First-principles data

## α-cristobalite SiO2(101) with 4.9 single silanols per nm², band of the Si-O stretch of OH bonded to Si (mixed with the bend of OH bonded to Si; motion of the slab's own bonds; 8 modes per cell) at the reacting site before the step O-H* + MoCl5 → O-MoCl4* + HCl, 1.6 nm² cell
r²SCAN+rVV10 results
remark: such values missed their lab check in r2SCAN+rVV10
intensity-weighted centroid of the harmonic frequencies: 919 1/cm
ν̃_harm with H replaced by ²H: 872 1/cm

## pristine Ru(0001), band of the antisymmetric Ru-C stretch of CH2 bonded to three Ru (the lower in wavenumber of 2 such; one mode per cell) at the reacting site after the step Me* → CH2* + H* (earlier: Me is adsorbed alone), A_cell = 1.0 nm²
DFT-PBEsol results
remark: such values missed their lab check in r2SCAN+rVV10; the product may have lower forms
harmonic frequency: 360 1/cm

## hydroxylated monoclinic HfO2(-111), with 2.3 terminal OH and 2.3 bridging OH per nm², band of the symmetric Hf-O stretch of OH bonded to two Hf (2 modes per cell) at the reacting site before the step O-H* + O-Hf(OH)3* → (O)2Hf(OH)2* + H2O (earlier: HfCl4 binds at O-H and loses Cl as HCl, then H2O replaces the grafted group's Cl with OH, releasing HCl (three times)), 1.3 nm² cell
r²SCAN+rVV10 results
remark: such values missed their lab check in r2SCAN+rVV10; less sure, as it couples to atoms that were held
intensity-weighted centroid of the harmonic frequencies: 493 1/cm
ν̃_harm with H replaced by ²H: 485 1/cm

## β-Si3N4(0001) with 6.0 NH2 and 6.0 NH per nm², band of the antisymmetric Si-N stretch of N bonded to Hf and two Si (one mode per cell) at the reacting site after the step N-H* + HfCl4 → N-HfCl3* + HCl, 1.5 nm² cell
r²SCAN+rVV10 results
remark: such values missed their lab check in r2SCAN+rVV10; the product may have lower forms
harmonic frequency: 1045 1/cm
ν̃_harm with H replaced by ²H: 1045 1/cm